DFT results

We ran DFT-r2SCAN on Re on Sc's site in cubic Sc2O3 (space group Ia-3) (on the 8a site with 6 O neighbours at a mean 2.12 Å) and found that its Bader charge of the Re atom (defect charge +4) is 3.14 e, its Bader charge of the Re atom (defect charge +3) is 2.88 e, its Bader charge of the Re atom (defect charge +2) is 2.58 e, its Bader charge of the Re atom (defect charge +1) is 2.24 e, its Bader charge of the Re atom (defect charge 0) is 1.79 e and its Bader charge of the Re atom (defect charge -1) is 1.39 e. We ran DFT-r2SCAN on the Re_Zr defect in zircon (ZrSiO₄) and found that its Bader charge of the Re atom (defect charge +3) is 3.10 e, its Bader charge of the Re atom (defect charge +2) is 2.92 e, its Bader charge of the Re atom (defect charge +1) is 2.68 e, its Bader charge of the Re atom (defect charge 0) is 2.37 e, its Bader charge of the Re atom (defect charge -1) is 1.92 e and its Bader charge of the Re atom (defect charge -2) is 1.32 e.